Simulation summary

ZrSiC2 [P6_3mc, No. 186]
functional: GW (G0W0 from PBE)
computed smallest direct gap: 1.171 eV

sodium tetraiodoindate, isolated sheet
functional: RPBE
computed smallest direct gap: 1.571 eV

Pb2Sr2O3S [Fmm2, No. 42]
functional: LDA (VWN)
computed smallest direct gap: 0.583 eV

Zr4N4SO [Cm], on the lattice of Ti4N4SO
functional: HSE06
remark: doubtful: a control may not isolate what it is meant to, or may not be quite as described
computed smallest direct gap: 3.667 eV